## amorphous HfO2 with 6.7 F per nm², W atom (bonded to 6 F, and to O of the surface) of intact adsorbed WF6, coverage 0.84 per nm²
PBEsol ΔSCF on r2SCAN+rVV10 geometries results
remark: not checked against measurements; one small patch, and a learned potential made the glass; the surface is metastable, as it has a lower form; a bond of the surface opens; less sure, as electrons probably drifted into a level that the hole pulls down; less sure for a transition metal in a compound
core-level W 4f7/2 binding-energy shift (relative to W bonded to 6 F in gaseous WF6): -2.89 eV

## Ga replacing Al near the interface of an amorphous Al2O3 layer on amorphous InGa3Zn2O8, 0.3 Å into the amorphous Al2O3 from interface 2, at a site bonded to 4 O, Fermi level at the VBM of amorphous InGa3Zn2O8, against α-Ga and fcc Al
HSE results
remark: one site in one model; a hybrid's energy for a metal is a doubtful reference; not checked against measurements
formation energy (charge +2): 0.66 eV
formation energy (charge +1): 2.03 eV
formation energy (charge 0): 2.86 eV

## wurtzite GaN in P6_3mc, No. 186, (Mn_Ga–P_N) defect complex, charge +1, spin 3/2, about Cs symmetry, nucleus: N with 1 Mn at 1.89 Å and 3 Ga at 1.98 to 1.99 Å, 1.89 Å from the atom with the most spin
HSE results
principal ¹⁴N hyperfine value (smallest in size): -1.62 MHz
principal ¹⁴N hyperfine value (middle in size): -2.07 MHz
principal ¹⁴N hyperfine value (largest in size): -10.0 MHz
core-polarization part of the isotropic ¹⁴N hyperfine coupling: 1.90 MHz

## amorphous gallium zinc oxide with an atomic Ga:Zn ratio of 2:1, O atom (neighbours Ga at 1.86 Å (which has 4 O), Ga at 1.89 Å (4 O), Ga at 1.90 Å (4 O)), quenched structure 8, no defects
r²SCAN results
remark: not checked against measurements; a learned potential made the glass
initial-state O 1s binding-energy shift (relative to its element's mean in the defect-free film): 0.42 eV

## clean (110) surface of InP, reaction Sb(CH3)3(g) → Sb(CH3)2* + CH3* (dissociative adsorption; Sb(CH3)2 goes to the P atom and CH3 to the In atom) at two bonded surface atoms (bare In and bare P), A_cell = 1.47 nm²
RPBE//r2SCAN+rVV10 results
remark: not checked against measurements
adsorption energy before reaction (negative if bound): -0.21 eV
reaction energy (from the separated reactants to the product): -0.12 eV

## the reaction Hf(cyclo[CCHCHCHCH])Cl* → HfCl* + cyclo[CCHCHCHCH]* on Hf/N-terminated HfN(100)
r2SCAN+rVV10//rev-vdW-DF2 results
remark: this method puts whole depositions too far uphill
reaction energy (each species adsorbed separately): 1.75 eV

## amorphous oxide with a metal composition of In:Ga:Zn = 3:1:1, In atom (neighbours O at 2.07, 2.07, 2.11, 2.19 and 2.22 Å; nearest metal Zn at 3.06 Å; 2.64 Å from the defect) at interstitial H (charge +1; as a hydroxyl; nearest metals In at 2.6 Å, Ga at 2.7 Å, In at 2.7 Å, In at 2.8 Å and In at 2.8 Å)
HSE06 ΔSCF on r2SCAN geometries results
remark: not checked against measurements; a learned potential made the glass; without the cell's charged background, about 0.2 eV higher per unit of positive charge
core-level In 3d binding-energy shift (relative to its element's mean in the defect-free film): 0.13 eV

## CH2C(CH2)N* → CH2C(CH)N* + H* on the Ni/Si-terminated NiSi(010) surface (lattice parameters b < a < c)
optB88-vdW//rev-vdW-DF2 results
remark: the same calculation in rev-vdW-DF2 missed its lab check; the surface itself rearranges
activation barrier from the adsorbed reactant: 1.25 eV

## Zr_i in a-SiN:H ([H] = 20 at.%), midgap Fermi level
r²SCAN results
remark: not checked against measurements; the glass is a bond-switching model; no lower charge was tried; the guest binds to a flaw of the glass in some cells
most stable charge state: 0.00 e

## 4H-SiC in P63mc, P on C's site next to interstitial C, on the hexagonal site of C, net spin 0 μB at charge +3 and 1 μB at charge +2, in a metastable form at charge +2
HSE results
remark: it has rearranged away from the named sites; the pair isn't bound at some charges
mass-weighted displacement ΔQ between the charge states (+3/+2): 1.48 amu^½ Å
largest displacement of an atom between the charge states (+3/+2): 0.20 Å

## free-standing La2O3 (0001) thin film of 6 cation layers (hexagonal, P-3m1), Miller indices for a 3.9 × 3.9 × 6.1 Å cell, 2×2 supercell, unpassivated, 2 Sr_La + 1 V_O per 53 Å² cell, dopants in the central layers
one-shot HSE06 on r2SCAN+rVV10 orbitals and geometries results
remark: not checked against measurements
solution energy (taking up rock-salt SrO and giving off hexagonal La2O3): 0.620 eV per Sr

## h-BN in P6_3/mmc, No. 194, (B_N–Be_B) defect complex, +3 charge state, lattice parameters fixed at experimental values
r²SCAN results
remark: such values missed their lab check, which had only other elements
initial-state B 1s binding-energy shift from the perfect crystal (one atom 1.2 Å from the defect's centre): 5.43 eV
initial-state B 1s binding-energy shift from the perfect crystal (mean over 2 atoms 2.2 Å from the defect's centre): 3.37 eV
initial-state B 1s binding-energy shift from the perfect crystal (mean over 2 atoms 2.9 Å from the defect's centre): 2.95 eV
initial-state B 1s binding-energy shift from the perfect crystal (one atom 3.1 Å from the defect's centre): 3.14 eV
initial-state B 1s binding-energy shift from the perfect crystal (mean over 2 atoms 3.5 Å from the defect's centre): 3.04 eV

## grain-boundary diffusion of Si along the (11-22)[1-100] symmetric tilt boundary of hcp Ru
RPBE results
remark: the same calculation in r2SCAN missed its lab check
migration barrier of the pair of substitutional Si and a vacancy on Ru sites (along [1-100]): 1.62 eV
migration barrier of the pair of substitutional Si and a vacancy on Ru sites (along [11-2-3]): 1.43 eV
migration barrier of the Si interstitial or interstitialcy (along [1-100]): 2.92 eV
migration barrier of the Si interstitial or interstitialcy (along [11-2-3]): 2.58 eV

## amorphous GeSe network, one He atom, most stable site in a single supercell, center 2.89 Å from the nearest unperturbed host atom, shortest guest–host distance d(He–Se) = 2.93 Å, static
r2SCAN+rVV10 results
remark: a learned potential made the glass
harmonic wavenumber of the guest with the glass held still (highest mode): 260 cm-1
harmonic wavenumber of the guest with the glass held still (2nd highest mode): 160 cm-1
harmonic wavenumber of the guest with the glass held still (3rd highest mode): 110 cm-1

## wurtzite AlN in P63mc, Si on Al's site next to a vacancy of Al, charge 0, spin 1, about C1 symmetry, nucleus: Si with 4 N at 1.69 to 1.80 Å, part of the defect, 5.01 Å from the atom with the most spin
DD-PBE0 on HSE06 geometries results
net spin on the atom (in its Voronoi cell): 0.000 electrons

## the gas-phase reaction Ti(N(CH3)2)4 + cyclo[NHSiH2NHSiH2] → Ti(NHSiH2NHSiH2N(CH3)2)(N(CH3)2)3, second reactant: a molecular model of a silazane ring of two Si; surface modeled: silicon nitride
ωB97M-V//ωB97X-D3(BJ) results
remark: not checked against measurements; a structure keeps a stray imaginary mode
reaction enthalpy at 298 K: -119.6 kJ/mol
Gibbs energy of reaction at 100 °C and 1 bar: -52.7 kJ/mol
Gibbs energy of reaction at 200 °C and 1 bar: -34.3 kJ/mol
Gibbs energy of reaction at 300 °C and 1 bar: -16.0 kJ/mol
Gibbs energy of reaction at 400 °C and 1 bar: 2.2 kJ/mol

## TaB2 in P6/mmm, No. 191, beryllium diffusing interstitially
r²SCAN results
Bader charge of Be (at the transition state): 1.41 e
magnetic moment of Be (at the transition state): 0 μB
relaxation volume (at the transition state): 12.2 Å³
shortest Be-B distance (at the transition state): 1.71 Å
shortest Be-Ta distance (at the transition state): 2.05 Å

## otherwise H-terminated Ge(001)-(2×1), reaction GeCl4(g) → GeCl3* + Cl* (dissociative adsorption) at the two atoms of one dimer (bare Ge and bare Ge), in-plane supercell area 2.56 nm²
rev-vdW-DF2//r2SCAN+rVV10 results
remark: r2SCAN+rVV10 missed its lab check on barriers
activation barrier (from the adsorbed state): 0.19 eV
transition-state energy (relative to the separated reactants): -0.23 eV
reverse barrier: 1.99 eV
overall barrier (largest rise from any state to a later one): 0.19 eV

## zinc-blende GaAs in F-43m, interstitial N, in its lowest form at each charge
DD-r2SCAN results
remark: the spin is unsure
lowest principal value of the elastic dipole (positive if it expands the crystal) (charge +1, Fermi level at the valence band top): -4.5 eV
middle principal value of the elastic dipole (positive if it expands the crystal) (charge +1, Fermi level at the valence band top): 7.9 eV
highest principal value of the elastic dipole (positive if it expands the crystal) (charge +1, Fermi level at the valence band top): 14.1 eV

## AlAs in F-43m, No. 216, Be on Al's site at the As core of the 30° Shockley partial, Burgers vector 1/6⟨112⟩, line along ⟨110⟩, glide plane (111), core structure: glide set, with its core atoms paired along the line, one defect per 16.1 Å of line
HSE06 on r2SCAN geometries results
remark: the same calculation in r2SCAN missed its lab check in Si; includes the potential of a charged line, which depends on the cell
binding energy to the dislocation (positive if they attract, Fermi level 0.68 eV above the valence band): 0.31 eV
binding energy to the dislocation (positive if they attract, Fermi level 1.34 eV above the valence band): 0.31 eV

## amorphous oxide with a metal composition of In:Ga:Zn = 2:3:1, In atom (bonded to 5 O; 2.18 Å from the defect) at an O vacancy (charge +2; the missing O was bonded to 1 In and 2 Ga; nearest metals Ga at 2.2 Å, In at 2.2 Å, Ga at 2.8 Å, Zn at 3.0 Å and In at 3.1 Å)
LAK on r2SCAN geometries results
remark: such values missed their lab check, which had only other elements; a learned potential made the glass
quadrupole coupling C_Q of ¹¹⁵In: 325 MHz

## Si(111), with one H on each top Si atom, etch step (*Si)2SiI2 + I2(g) → (*Si)SiI3 + *SiI (I2 breaking the Si-Si back bond; once the site has reacted with 1 HI), 1.15 nm² cell
r2SCAN+rVV10 results
remark: this method missed its lab check on barriers; a lower path may exist; other bonds change too; the saddle covers only part of the step
activation barrier (from the adsorbed state): 2.01 eV
transition-state energy (relative to the separated reactants): 1.45 eV
reverse barrier (from an intermediate): 0.30 eV
overall barrier (largest rise from any state to a later one): 2.01 eV

## HfZrO4 in Pc, Si on Hf's site next to Sr on Hf's site, polar orthorhombic phase, Hf and Zr in alternate (001) planes, charge -1, spin 1/2, about C1 symmetry, nucleus: Sr with 8 O at 2.35 to 2.93 Å, part of the defect, 4.54 Å from the atom with the most spin
DD-PBE0 on HSE06 geometries results
remark: this charge is never the stable one; the isotropic part lacks core polarization
isotropic ⁸⁷Sr hyperfine coupling a: -4.60 MHz
axial ⁸⁷Sr hyperfine coupling b (A∥ = a + 2b): -1.31 MHz

## GaF3 in amorphous form, reaction Ga(C2H5)* + 2 F* → Ga vacancy + GaF2(C2H5)(g) at a top Ga atom (originally bonded to 5 F), 1.39 nm² slab cell
r2SCAN+rVV10 results
remark: not checked against measurements; one site of one small amorphous model
desorption energy of the etch product: 3.32 eV